Calculated properties

F on O's site in amorphous In-Ga-Zn oxide (In:Ga:Zn = 2:1:2) (charge -1, as a fluoride ion, with two electrons trapped near it, with F bonded to Ga at 2.10 Å, In at 2.20 Å, In at 2.26 Å) was studied in r²SCAN (remark: a learned potential made the glass; in a larger cell the conduction band may take its electrons), where its maximum harmonic wavenumber ν̃_max of the defect atoms, host held fixed equals 369 cm-1 and its net charge on that F (Bader partitioning) equals -0.81 e.
polar Pca2₁ HfO₂ with cation-site fractions of 12.5% Gd and 12.5% Nb (stress-free, one quasi-random Hf24Gd4Nb4O64 cell, uniform polarization reversal with the polar and spacer layers swapping roles) was studied in LDA (remark: not checked against measurements), where its energy barrier for polarization reversal equals 45.5 meV per formula unit, its energy difference between the reversed and initial states at fixed dopant positions equals -7.0 meV per formula unit and its spontaneous polarization P_s (half the switched charge along c) equals 55.8 μC cm⁻².
a clean Ru(0001) slab (0.76 nm² cell) was studied in RPBE//r2SCAN+rVV10, where its Φ equals 4.80 eV.
Within rev-vdW-DF2//r2SCAN+rVV10, the reaction In(CH3)2* → InCH3* + CH3* (decomposition of an adsorbed fragment; the group's CH3 moves to a surface Si atom that is three or more bonds from its site, and its In atom bonds to a surface Si atom that is two bonds from its site) at the two atoms of one dimer (Si-In(CH3)2 and Si-CH3) on otherwise clean silicon (001)-(2×1) surface (2.36 nm² cell) (remark: r2SCAN+rVV10 missed its lab check on barriers; the path was followed in a higher electronic state; the surface rearranged as it relaxed) is found to have a forward activation energy of 0.24 eV and a backward reaction barrier of 1.45 eV.
The vacancy–vacancy complex (V(As)–V(Ga)) in ZB GaAs (charge +1, spin 1/2, about Cs symmetry, nucleus: As with 3 Ga at 2.41 to 2.44 Å, 3.63 Å from the atom with the most spin, mean of 2 alike) was studied in PBEsol on HSE06 geometries (remark: sensitive to the k-mesh), where its C_Q(⁷⁵As) equals -47.5 MHz and its local spin population from Voronoi analysis equals 0.051 electrons.
Within RPBE//rev-vdW-DF2, CH₂C(O)NC adsorbed on the Ni(111) surface (remark: the same calculation in rev-vdW-DF2 missed its lab check) is found to have a formation energy ΔE_f with respect to gaseous CH₄, NH₃, H₂O and H₂ of 6.42 eV.
wz-AlN with a cation-site Gd concentration of 33.3% ((0001) film at 0% biaxial strain, one quasi-random Al32Gd16N48 cell) was studied in GGA-PBEsol (remark: not checked against measurements), where its clamped static relative permittivity perpendicular to the c axis equals 11.36 and its c-axis static dielectric constant, strain-clamped equals 14.49.
the elementary step cyclo[CH₂CH₂CH₂CH₂CH]* → cyclo[CH₂CH₂CH₂CHCH]* + H* on the N/Ti-terminated TiN(100) surface was studied in r2SCAN+rVV10//rev-vdW-DF2 (remark: the same calculation in rev-vdW-DF2 missed its lab check), where its activation barrier relative to the adsorbed reactant equals 1.18 eV.
A vacancy of O in HfO2 [Pca21] (charge -1, spin 1/2, on the O site with 4 Hf at a mean 2.18 Å, about C1 symmetry, nucleus: O with 3 Hf at 2.01 to 2.18 Å, 2.18 Å from the atom with the most spin) was studied in HSE06 (remark: the electron may be partly the host's own), where its Fermi contact hyperfine coupling a_iso of ¹⁷O equals -14.0 MHz, its ¹⁷O anisotropic hfi parameter (A∥ − a)/2 equals -3.84 MHz, its ¹⁷O C_Q equals 1.95 MHz, its asymmetry parameter of the electric-field-gradient (EFG) tensor equals 0.49, its local spin population from Voronoi analysis equals 0.056 electrons and its l = 0 projected spin population in the atom's PAW sphere equals 0.002 electrons.
Within RPBE, NH₃ adsorbed on the clean TaC(100) surface (coverage 0.78 per nm², intact) (remark: the same calculation in r2SCAN+rVV10 missed its lab check) is found to have an adsorption energy, defined as E(adsorbate/surface) − E(surface) − E(free adsorbate) of -0.67 eV.
A C interstitial defect (Cᵢ) in quartz (SiO₂) [No. 154] (charge -1, spin 1/2, about C1 symmetry, nucleus: O with 1 C at 1.33 Å and 1 Si at 1.84 Å, part of the defect, 1.33 Å from the atom with the most spin) was studied in r2SCAN on HSE06 geometries (remark: in a test radical the isotropic part was over 25% off the all-electron value), where its Fermi contact hyperfine coupling a_iso of ¹⁷O equals -49.4 MHz and its ¹⁷O anisotropic hfi parameter (A∥ − a)/2 equals -36.0 MHz.
Within r2SCAN-D4//ωB97X-D3(BJ), the gas-phase ion-pair formation e⁻ + Si(NMe2)2(OMe) → Si(NMe2)(OMe)⁺ + NMe2⁻ + e⁻ (remark: not checked against measurements) is found to have a thermodynamic threshold (T = 0 K) of 9.30 eV.
Within r²SCAN, the Σ9 (114)[1-10] symmetric tilt grain boundary in bcc Nb (remark: a lower structure may exist) is found to have a min. Nb-Nb interatomic distance, d_min of 2.48 Å.
L12 TiIr3 [Pm-3m] ((110) top surface, current in that plane and perpendicular to [001], single crystal with fully diffuse surfaces) was studied in r2SCAN + a Boltzmann size-effect model (remark: not checked against measurements; its bulk resistivity comes from a calculation that missed its lab check), where its film resistivity ρ at t = 5 nm, T = 295 K equals 18.6 micro-ohm cm, its film resistivity ρ at t = 10 nm, T = 295 K equals 15.7 micro-ohm cm and its film resistivity ρ at t = 20 nm, T = 295 K equals 14.2 micro-ohm cm.
the gas-phase dissociative ionization e⁻ + Al(iPr)Cl2 → Al(iPr)Cl + Cl⁺ + 2 e⁻ was studied in CCSD(T)//ωB97X-D3(BJ) (remark: not checked against measurements), where its thermodynamic threshold (T = 0 K) equals 17.98 eV.
A Na atom occupying a Ca lattice site (Na(Ca)) in fluorite CaF₂ (in its lowest form at each charge) was studied in HSE06 (remark: not checked against measurements), where its isotropic elastic dipole in charge state -1 with the Fermi level at the VBM (positive for lattice expansion) equals 2.4 eV.
(Sr_Hf, V_O) defect pair at the 180° domain wall parallel to (010) in the polar orthorhombic Pca2₁ phase of HfO₂ (with the tetragonal pattern kept and the polar layers in register, charge 0, defect at (0, 0, 0) and (0.25, -0.25, 0.25) of the non-polar parent's cell, 3-fold O site, one defect per 53 Å² of wall) was studied in r2SCAN+rVV10 (remark: not checked against measurements; the defect partly reverses its neighbours; the defect changes its form as the wall passes), where its magnitude of ΔE between the domains on either side of the wall equals 0.990 eV.
CsCl-type MgAu ((111) top surface, current in that plane and perpendicular to [10-1], single crystal with fully diffuse surfaces) was studied in r2SCAN + a Boltzmann size-effect model (remark: not checked against measurements; its bulk resistivity comes from a calculation that missed its lab check), where its film resistivity ρ at t = 5 nm, T = 295 K equals 15.9 micro-ohm cm, its film resistivity ρ at t = 10 nm, T = 295 K equals 10.8 micro-ohm cm and its film resistivity ρ at t = 20 nm, T = 295 K equals 8.17 micro-ohm cm.
Within ωB97X-D3(BJ), gaseous WH5 (name: tungsten pentahydride) is found to have a charge on the W atom from Hirshfeld population analysis (HPA) of 0.45 e, a least positive Hirshfeld partial charge among the hydrogen atoms of -0.11 e, a Hirshfeld charge of the most positive hydrogen atom of -0.07 e, a Hirshfeld spin population on the W atom of 0.96 and an unpaired spin population on each hydrogen from Hirshfeld analysis of 0.01.
Within B2GP-PLYP-D3(BJ)//ωB97X-D3(BJ), the gas-phase dissociative electron attachment e⁻ + RhOF2 → RhOF⁻ + F (remark: not checked against measurements) is found to have a thermodynamic threshold (T = 0 K) of 0.79 eV.
The reaction AsH3(g) + Cl* → AsH2* + HCl(g) (exchange with a surface group; the two bonds swap partners) at a surface Ge atom on chlorine-terminated Ge(111) surface (1.25 nm² cell) was studied in transition-state theory on HSE06-D3(BJ)//r2SCAN+rVV10 with a ωB97M-V cluster correction (remark: not checked against measurements), where its log10 of the reaction rate per free site in s⁻¹ from the gas at 1 Torr and 300 °C equals -12.1, its log10 of the reaction rate per free site in s⁻¹ from the gas at 1 Torr and 400 °C equals -10.0 and its log10 of the reaction rate per free site in s⁻¹ from the gas at 1 Torr and 500 °C equals -8.4.
Within RPBE//rev-vdW-DF2, splitting of chemisorbed CCCHCCF into adsorbed CCCHCC and a fluorine adatom on Al-terminated θ-CuAl₂(001) is found to have an activation barrier relative to the adsorbed reactant of 0.46 eV.
Within r2SCAN+rVV10, a C atom (bonded to H, 2 C and Ru; C-C 1.43 to 1.51 Å, C-Ru 2.22 Å; one of 2 alike) of gaseous tricarbonyl(1,3-cyclohexadiene)ruthenium (Ru(chd)(CO)3) (isolated molecule) is found to have a length of the C–H bond of 1.09 Å.
Within RPBE//rev-vdW-DF2, the elementary step AlH₂Br* + * → AlH₂* + Br* on Mo(110) (remark: this method puts whole depositions too far uphill) is found to have a ΔE_rxn (species adsorbed separately) of -0.13 eV.